{"compound": "fluorinated wurtzite ZnO(10-10) with 11.9 F/nm²", "system": "ligand transfer F* + AlCl(CH3)2 → Cl* + AlF(CH3)2, which hands Cl to a top Zn atom (originally bonded to 4 F and 1 O; already with 1 Cl in place of as many F), 1.34 nm^2 surface supercell", "method": "r2SCAN+rVV10", "remark": "the surface is metastable, as it has a lower form", "q_Bader(Zn, reacting atom) at the TS [e]": 1.35, "q_Bader(F, reacting atom) at the TS [e]": -0.89, "q_Bader(Al, reacting atom) at the TS [e]": 2.42, "q_Bader(Cl, reacting atom) at the TS [e]": -0.68}